Calculations on a (10-10) slab of hexagonal dipalladium silicide (22.6 Å film) with DFT-PBE yield a mean nearest-neighbour distance of 2.459 Å, a slab thickness between the outermost nuclei of 21.07 Å and a shortest interatomic distance of 2.379 Å. With DFT (LDA), we obtain for a 2D form of rhombohedral antimony tritelluride (Sb2Te3) (space group R-3m) (1 layer) an E_vac − E_VBM of 5.2 eV.